Simulation summary

GaInSeTe (Ima2) by MACE-MPA-0 (machine-learned potential) => E_form -0.41 eV/atom
MoSe3TeW, atomically thin sheet, uniaxial strain ε_yy = +0.75%, y in-plane and ⊥ shortest lattice vector by RPBE => hole conductivity effective mass (directional harmonic mean) 0.557 m_e